DFT results

Calculations on a dilute Ga solute in Zr2TaRu5Si2 (space group No. 127) with r²SCAN (remark: it replaces Ta) yield a heat of solution at saturation of -0.04 eV and a change of volume of -3.7 Å³ per solute atom.

Calculations on a dilute Al solute in Ru2B3 (space group P63/mmc) with r²SCAN (remark: it replaces B) yield a heat of solution at saturation of 2.32 eV and a change of volume of 9.1 Å³ per solute atom.

With r²SCAN, we obtain for a dilute P solute in Y8Si11 (space group No. 44) (remark: it replaces Si) a heat of solution at saturation of 1.23 eV and a change of volume of 2.4 Å³ per solute atom.

Calculations on a dilute Si solute in TiP-type zirconium monophosphide with r²SCAN (remark: it replaces P) yield a heat of solution at saturation of 0.53 eV and a change of volume of 2.9 Å³ per solute atom.

Calculations on dilute B substituting for C in V5SiC2 (space group No. 140) with r²SCAN yield a heat of solution at saturation of -0.12 eV and a change of volume of 1.1 Å³ per solute atom.

Calculations on a dilute Al solute in dicalcium ruthenate (space group No. 14) with r²SCAN (remark: it replaces Ru) yield a heat of solution at saturation of -0.19 eV and a change of volume of -7.0 Å³ per solute atom.

Calculations on a dilute Y solute in 211 MAX phase vanadium aluminum carbide with r²SCAN (remark: it replaces V) yield a heat of solution at saturation of 2.02 eV and a change of volume of 12.8 Å³ per solute atom.

Calculations on a dilute Cu solute in YMgAg (space group No. 189) with r²SCAN (remark: it replaces Ag) yield a heat of solution at saturation of 0.01 eV and a change of volume of -6.4 Å³ per solute atom.

Calculations on a dilute Mn solute in NiZnSb (space group F-43m) with r²SCAN (remark: it replaces Zn) yield a heat of solution at saturation of 0.11 eV, a change of volume of 0.7 Å³ per solute atom and a solute moment of 3.9 μB.

With r²SCAN, we obtain for a dilute Bi solute in alpha-IrSn4 (remark: it replaces Sn) a heat of solution at saturation of 0.37 eV and a change of volume of 4.6 Å³ per solute atom.

Calculations on dilute N substituting for Se in stannite-type Cu2HgSnSe4 with r²SCAN yield a heat of solution at saturation of 1.98 eV and a change of volume of -27.4 Å³ per solute atom.

With r²SCAN, we obtain for a dilute Mo solute in epsilon-diiron nitride (remark: it replaces Fe) a heat of solution at saturation of 0.63 eV, a change of volume of 4.6 Å³ per solute atom and a solute moment of -0.3 μB.

Calculations on a dilute Rh solute in CaPdIn2 (space group No. 63) with r²SCAN (remark: it replaces Pd) yield a heat of solution at saturation of -0.03 eV and a change of volume of -1.4 Å³ per solute atom.

Calculations on a dilute Pt solute in ErPdAs (space group No. 62) with r²SCAN (remark: it replaces Pd) yield a heat of solution at saturation of 0.23 eV and a change of volume of -0.2 Å³ per solute atom.

With r²SCAN, we obtain for a dilute Ir solute in EuCdPb (space group No. 186) (remark: it replaces Pb) a heat of solution at saturation of 0.96 eV, a change of volume of -15.9 Å³ per solute atom and a solute moment of -0.3 μB.

With r²SCAN, we obtain for a dilute Ca solute in La3Ni13B2 (space group No. 191) (remark: it replaces La) a heat of solution at saturation of -0.03 eV and a change of volume of -5.1 Å³ per solute atom.

Calculations on a dilute Nb solute on Ti's site in epsilon-Ti2N (space group P42/mnm) with r²SCAN yield a heat of solution at saturation of 0.32 eV and a change of volume of 2.1 Å³ per solute atom.

Calculations on a dilute Al solute in NaCl-type scandium monoselenide with r²SCAN (remark: it replaces Se) yield a heat of solution at saturation of 0.28 eV and a change of volume of 5.5 Å³ per solute atom.

With r²SCAN, we obtain for a dilute Sn solute in D0a Cu3Al (remark: it replaces Al) a heat of solution at saturation of 0.51 eV and a change of volume of 8.1 Å³ per solute atom.

Calculations on a dilute As solute in Hf3AlN (space group No. 63) with r²SCAN (remark: it replaces Al) yield a heat of solution at saturation of 0.19 eV and a change of volume of -3.6 Å³ per solute atom.

With r²SCAN, we obtain for a dilute Rh solute in CrNiP (space group Pnma) (remark: it replaces Cr) a heat of solution at saturation of 0.24 eV and a change of volume of -0.5 Å³ per solute atom.

With r²SCAN, we obtain for a dilute Al solute in SrRh2Ga2 (space group No. 70) (remark: it replaces Ga) a heat of solution at saturation of 0.47 eV and a change of volume of 0.1 Å³ per solute atom.

Calculations on dilute F substituting for N in Ti2AlN (space group No. 194) with r²SCAN yield a heat of solution at saturation of 2.20 eV and a change of volume of 1.6 Å³ per solute atom.

With r²SCAN, we obtain for a dilute Cu solute in BaNb4O6 (space group No. 123) (remark: it replaces Nb) a heat of solution at saturation of 2.63 eV and a change of volume of -3.8 Å³ per solute atom.

Calculations on a dilute As solute in copper germanium telluride (space group No. 44) with r2SCAN+rVV10 (remark: it replaces Te) yield a heat of solution at saturation of 0.01 eV and a change of volume of -15.1 Å³ per solute atom.

With r²SCAN, we obtain for a dilute Ti solute in C40 tantalum disilicide (remark: it replaces Ta) a heat of solution at saturation of 0.00 eV, a change of volume of -1.2 Å³ per solute atom and a strongest binding with a neighbouring vacancy of -0.04 eV.

With r²SCAN, we obtain for a dilute P solute in TiGeSi (space group No. 15) (remark: it replaces Si) a heat of solution at saturation of 0.46 eV and a change of volume of -1.4 Å³ per solute atom.

Calculations on a dilute Ta solute in 1T'-molybdenum ditelluride with r2SCAN+rVV10 (remark: it replaces Mo) yield a heat of solution at saturation of -0.05 eV and a change of volume of 2.6 Å³ per solute atom.

Calculations on a dilute Si solute in aluminum diboride (space group No. 191) with r²SCAN (remark: it replaces Al) yield a heat of solution at saturation of 2.22 eV, a change of volume of 1.1 Å³ per solute atom and a strongest binding with a neighbouring vacancy of 0.23 eV.

Calculations on a dilute As solute in Zr3GaC2 (space group No. 194) with r²SCAN (remark: it replaces Ga) yield a heat of solution at saturation of -0.22 eV and a change of volume of -3.3 Å³ per solute atom.

Calculations on a dilute V solute in Ca5Ir3O12 (space group No. 189) with r²SCAN (remark: it replaces Ir) yield a heat of solution at saturation of 1.30 eV, a change of volume of -2.6 Å³ per solute atom and a solute moment of 0.7 μB.

Calculations on dilute O substituting for B in hexagonal magnesium diboride with r²SCAN yield a heat of solution at saturation of 3.90 eV, a change of volume of 1.5 Å³ per solute atom and a strongest binding with a neighbouring vacancy of 1.27 eV.